Simulation summary

With r2SCAN, we obtain for a (100) slab of tetragonal InNa4Br5 (I4/m) (d_slab = 14.4 Å) an E_vac − E_CBM of 1.77 eV. With r2SCAN, we obtain for Al_In in hexagonal In3Sc10Te3 (P-62m) (1 in every 6 substituted) an electronic DOS in a window of about ±0.4 eV centered on the Fermi energy of 0.778 states/eV per atom. With r²SCAN+SOC, we obtain for a (0001) slab of rhombohedral Pd3IrAs8 (R-3) (d_slab = 3.5 Å) (remark: doubtful: it includes the strain energy of another functional's geometry) a γ_surf of 0.85 J/m^2. With r2SCAN, we obtain for IrNi2Pd3 (Amm2) a D_calc of 12.74 g cm⁻³, an average distance from each atom to its closest neighbor of 2.564 Å, a unit-cell edge length a of 4.413 Å, a lattice parameter b of 2.710 Å, a c of 13.71 Å and a mean Ni–neighbor distance (12 nearest neighbors) of 2.651 Å. Calculations on cubic La4O (Pm-3m) with r2SCAN yield an electronic DOS in a window of about ±0.4 eV centered on the Fermi energy of 1.089 states/eV per atom. With r2SCAN, we obtain for a (010) slab of orthorhombic Al5Co6Ta (Cmmm) (d_slab = 18.3 Å) an electronic DOS in a window of about ±0.2 eV centered on the Fermi energy of 0.414 states/eV per atom, a spin polarisation near the Fermi level of 40.65 % and a max. atomic spin moment ms of 1.164 μ_B. With PBEsol, we obtain for V_Ga[0] in tetragonal GaCo2Y2 (P4/mbm) (30-atom host supercell, chemical potentials taken from the elemental phases) (remark: doubtful: it relaxed to a cell whose proportions differ from the given one's by over 8%) a formation enthalpy of 2.47 eV. With PBEsol, we obtain for orthorhombic CuNpCsS3 (Cmcm) an electronic DOS in a window of about ±0.4 eV centered on the Fermi energy of 0.991 states/eV per atom, a spin polarisation near the Fermi level of 99.99 % and a max. atomic spin moment ms of 2.917 μ_B.